## gaseous OsCp, name: (cyclopentadienyl)osmium
ωB97M-V//ωB97X-D3(BJ) results
remark: a structure keeps a stray imaginary mode
Os 6s share of the orbital emptied by vertical ionization: 81 %
share of the orbital emptied by vertical ionization that lies outside the free atoms' occupied shells: 12 %
root-mean-square radius of the orbital emptied by vertical ionization: 1.9 Å

## gaseous OsOF, name: fluorooxoosmium
ωB97M-V//ωB97X-D3(BJ) results
remark: spin-contaminated
Os 6s share of the orbital emptied by vertical ionization: 50 %
Os 5d share of the orbital emptied by vertical ionization: 41 %
O 2p share of the orbital emptied by vertical ionization: 7 %
root-mean-square radius of the orbital emptied by vertical ionization: 1.4 Å